Calculated properties

zinc-blende indium phosphide, V_In–S_P pair, charge -2, atom: P with 3 In at 2.52 to 2.53 Å, 2.2 Å from the defect by r²SCAN ΔSCF (remark: such values missed their lab check, which had only other elements; one k-point can split like atoms by about 0.3 eV) → P 2p core-level binding energy shift from the defect-free crystal -1.02 eV, initial-state component of the phosphorus 2p XPS chemical shift, referenced to the defect-free host -0.99 eV, final-state relaxation contribution to the P 2p BE shift from the perfect-lattice value -0.03 eV